DFT results

V_O + 2 H near the m-HfO2(001)/a-SiO2 interface, 0.5 Å from interface 2 in m-HfO2 by HISS (remark: one site in one model; shallow levels aren't counted; the passivant doesn't stay bonded at the defect; a nearby site is lower; a lower state of another sort isn't counted; includes a wider rearrangement of the stack) → lowest-formation-energy charge state at the VBM of monoclinic HfO2 4 e, lowest-energy charge state with EF at the CBM of monoclinic HfO2 0.00 e